Calculated properties

According to r2SCAN+rVV10, a 5-atom aluminum cluster supported on clean CoSi2(111) with Si-Co-Si trilayer termination (lowest heaped or upright form) has a shortest Al-Al distance in the cluster of 2.52 Å, a shortest distance to a surface Co atom of 2.37 Å, a Σq_Bader over the cluster atoms of 3.92 e, a net spin magnetisation of the cluster by Hirshfeld partitioning of 0.0 Bohr magnetons and an E_adh (vs. isolated cluster at its as-adsorbed geometry, positive if bound) of 11.13 eV.
According to r2SCAN meta-GGA, the hydrogen–nitrogen-vacancy complex in the vicinity of the Si(001)–Si3N4 interface (3.7 Å into the amorphous Si3N4 from interface 1) (remark: one site in one model; not checked against measurements) has a reaction energy ΔE for passivation with a reservoir of H2 molecules (Fermi level in the middle of the silicon band gap, negative when exothermic) of -0.76 eV.
According to HSE06 on r2SCAN geometries, an In atom (bonded to 5 O; 3.94 Å from the defect) at an O vacancy holding one H (charge -1; as H on metal; the missing O was bonded to 2 In, 1 Ga and 1 Zn; nearest metals Ga at 1.6 Å, In at 2.1 Å, In at 2.2 Å, Zn at 2.9 Å and Zn at 3.0 Å) in a-InGaZnO (In:Ga:Zn = 3:2:1) (remark: such values missed their lab check, which had only other elements; a learned potential made the glass; it may ionize in a larger cell; metals trap two of the electrons, and in HSE06 such forms are almost never as stable as charge +1) has a ¹¹⁵In NQCC (C_Q) of 209 MHz.
At the r2SCAN+rVV10 level, polar o-ZrO2 with 3.12% of the cations replaced by Be and 1.56% of the O sites left vacant as compensation ((001) film at +2% biaxial strain, one quasi-random Zr31BeO63 cell, uniform polarization reversal with oxygen crossing the cation planes, through Pbcm) (remark: this method missed its lab check; real films switch at far lower fields) shows an intrinsic coercive field from max. dE/dP along the path, forward switching of 21.2 MV/cm and an E_c (intrinsic, max. path slope, backward) of 12.2 MV/cm.
At the r2SCAN+rVV10//rev-vdW-DF2 level, the reaction NiCp2(g) + SiH2I2(g) → NiSi(s) + 2 CpH(g) + I2(g) (remark: this method missed its lab check, putting depositions too far uphill) shows a ΔE_elec of reaction of -0.19 eV, a Gibbs reaction energy at 200 °C, all gases at 1 bar each of -0.66 eV, a Gibbs reaction energy at 300 °C, all gases at 1 bar each of -0.77 eV and a Gibbs reaction energy at 400 °C, all gases at 1 bar each of -0.88 eV.
According to r2SCAN ΔSCF on r2SCAN+rVV10 geometries, a P atom (bonded to 3 Cl, and to Al of the surface) of intact adsorbed PCl3 on bare α-Al2O3(0001) (coverage 0.73 per nm²) (remark: its lab check passed, but had no case like this; at best metastable, as a reacted form is lower; less sure, as electrons probably drifted into a level that the hole pulls down) has a P 2p3/2 core ionization energy (relative to the vacuum level of the surface with no adsorbate, calibrated using one experimental peak) of 139.46 eV.
According to rev-vdW-DF2, the N,N'-dimethylacetamidinate complex Al(Me-amd)Cl2 adsorbed on the Al-terminated (10-11) surface of Ni2Al3 (Me-amd: N,N'-dimethylacetamidinate) (remark: this method missed its lab check on binding energies) has a harmonic ΔG_ads at 200 °C, 10 Pa of -1.00 eV, a harmonic ΔG_ads at 300 °C, 10 Pa of -0.64 eV and a harmonic ΔG_ads at 400 °C, 10 Pa of -0.29 eV.
At the DD-RSH-CAM level, substitutional W on the Hf site (W_Hf) in ordered Hf0.5Zr0.5O2 (Cmmm, orthorhombic) shows a W–O nearest-neighbour bond length for charge -3 of 2.02 Å and a W off-site displacement, q = -3 of 0.27 Å.
At the HSE06 hybrid DFT level, an O vacancy with 2 N in place of 2 O beside it near the interface of amorphous ZrO2 on amorphous Al2O3 (0.1 Å into the amorphous Al2O3 from interface 1) (remark: one site in one model; the defect moves or rebonds away from this site) shows a total spin magnetisation in charge state +1 of 1 Bohr magnetons and a largest Hirshfeld-projected spin on any one atom, an N atom, charge state +1 of 0.72 Bohr magnetons.
According to rev-vdW-DF2, the band of the C-H stretch of CH3 bonded to two Rh (the lower in wavenumber of 2 such; one mode per cell) at the reacting site before the step Me* + H* → CH4 (earlier: CH4 dissociates at a bond to H) on bare Rh(111) (1.0 nm² cell) (remark: not checked against measurements) has a surface-normal component of the infrared intensity per cell of 1.9 km/mol.
At the RPBE//r2SCAN+rVV10 level, the etch step (*Ge)GeF3 + HCl(g) → *GeH + GeClF3(g) (HCl breaking the last Ge-Ge back bond; once the site has reacted with 2 HF) on hydrogen-terminated germanium (111) with one Ge-H bond per top-layer atom (1.25 nm² cell) (remark: not checked against measurements; may include the relief of strain in an etched pit) shows a reaction energy from separated reactants to separated products of -0.38 eV, an adsorbed product complex energy with respect to the isolated reactants of -0.15 eV and an E_des of the gaseous product of -0.23 eV.
At the r2SCAN meta-GGA level, the Ga-Ti pair (Ga_Zr–Ti_Zr) in baddeleyite (ZrO2) (charge -1, atom: O with 1 Ti at 1.99 Å, 2 Zr at 2.15 to 2.21 Å and 1 Ga at 2.47 Å, 2.0 Å from the defect) shows a net Bader charge on O in the ground state of -1.28 e and a Δq_Bader(O) relative to the pristine bulk of 0.08 e.
According to HSE06 on r2SCAN geometries, an O atom (bonded to 1 In and 2 Ga; 3.07 Å from the defect) at an O vacancy holding one H (charge +1; as H on metal; the missing O was bonded to 2 Ga and 1 Zn; nearest metals Ga at 1.7 Å, Ga at 2.2 Å, Zn at 2.7 Å, Ga at 2.9 Å and Ga at 3.5 Å) in a-InGaZnO (In:Ga:Zn = 1:4:1) (remark: such values missed their lab check; a learned potential made the glass) has a ¹⁷O quadrupole coupling C_Q (eQV_zz/h) of 4.73 MHz.
According to r2SCAN+rVV10, Nb5/Mo(110) (lowest flat-lying form) has a shortest Nb-Nb distance in the cluster of 2.73 Å, a shortest distance to a surface Mo atom of 2.52 Å, a Σq_Bader over the cluster atoms of 0.95 e, a net spin magnetisation of the cluster by Hirshfeld partitioning of 0.0 Bohr magnetons and an E_adh (vs. isolated cluster at its as-adsorbed geometry, positive if bound) of 21.25 eV.
At the RPBE//rev-vdW-DF2 level, the elementary step AlH(CH3)2* → AlH(CH3)* + CH3* on IrAl(110) (Al/Ir termination) precovered with 2.9 CH2CHCH2 per nm² (1.02 nm² cell) (remark: a bond is so stretched that an adsorbate may be little more than its pieces; the barrier may be far too high, as the path may not begin at the reactant's lowest pose) shows a reverse barrier referenced to the products adsorbed separately of 1.62 eV.
At the r2SCAN molecular dynamics level, the recoil ejection of H2O from the surface of initially bare amorphous HfO2, then modified (added HCl: 7.5 per nm²) (kick along the outward normal to the group H2O as a whole, which has no covalent bonds to the surface and whose O lies 0.14 Å below the highest atom, 1.19 nm² cell at 0 K, one trajectory after a recoil of 0.671 eV) (remark: may be off, as the trajectory didn't conserve energy well; a learned potential made the glass) shows a Δz of H2O at 20.8 fs of 0.53 Å, a Δz of H2O at 43.3 fs of 1.01 Å, a Δz of H2O at 71.8 fs of 1.51 Å and a Δz of H2O at 104.8 fs of 2.00 Å.